MS-B86bl gives Ca2Rh3Zn [R-3m] a DOS near E_F (about ±0.2 eV) of 0.878 states/eV per atom.

r2SCAN predicts that orthorhombic TaNbPt [Fmmm] (on the lattice of TaNbCo) has an EPC constant λ of 0.668 and an electron MFP at 300 K of 2.706 nm.

PET-MAD-S 1.6 (machine-learned potential) gives trigonal Ga2Al2N3As [P3m1] (+1% biaxial strain in the (0001) plane) an E(ε) − E(0) of 2.100 meV/atom and a half-trace of the in-plane stress tensor (compression negative) of 2.533 GPa.

TM predicts that tetragonal Ti4Ir [I4/m] has a DOS near E_F (about ±0.2 eV) of 1.304 states/eV per atom.

HSE06 predicts that tetragonal Rh2ZnAl [P4/mmm] has a B_0 of 201 GPa.

r2SCAN gives cubic CuAgP [F-43m] a density of 6.972 g/cm³, an average nearest-neighbor distance ⟨d_NN⟩ of 2.502 Å, an average distance from Cu to its 4 nearest neighbors of 2.502 Å and an average distance from Ag to its 4 nearest neighbors of 2.502 Å.

PBEsol gives trigonal BaSrAg2Ga2 [P-3m1] a B_0 of 42 GPa.

rVV10 predicts that Zr3Te5Se [R3] has a frequency of the lowest Γ-point optical mode (negative values denote imaginary frequencies) of 65.59 cm⁻¹.

LDA predicts that orthorhombic Na2LiTlI4 [Cmmm] (+0.5% biaxial strain in the (010) plane) has a frequency of the lowest Γ-point optical mode (negative values denote imaginary frequencies) of 32.53 cm⁻¹, a relative permittivity ε_r (electronic contribution, averaged over directions) of 4.653 and a polarization-averaged long-wavelength refractive index of 2.157.

PBEsol predicts that tetragonal MoCo [P4/mmm] (on the lattice of MoIr) has a frequency of the lowest Γ-point optical mode (negative values denote imaginary frequencies) of 116.9 cm⁻¹.

PBEsol gives cubic Ag2SnH6 [Fm-3m] (remark: without LO-TO splitting) a highest phonon wavenumber at q = 0 (without LO–TO splitting) of 1208 cm⁻¹.

r2SCAN predicts that monoclinic In5GaAsPSb4 [Cm] (+1% uniaxial strain along [100], other dimensions held) has an E(ε) − E(0) of 0.746 meV/atom and a uniaxial normal stress (compression negative) of 0.758 GPa.

PET-OMAD-S (machine-learned potential) predicts that rhombohedral InGa2B2Sb5 [R3m] has a B_0 of 58 GPa.

r2SCAN gives tetragonal CdSnZn2Te4 [I-4] (-1.5% uniaxial strain along [001]) (remark: without LO-TO splitting) a highest phonon wavenumber at q = 0 (without LO–TO splitting) of 171 cm⁻¹.

HSE06+D3(BJ) predicts that triclinic PTeS2 [P1] has a formation energy of -0.10 eV/atom.

PBEsol predicts that cubic ordered Ba0.75Sr0.25O [Pm-3m] has a volume of 19.8 Å3/atom.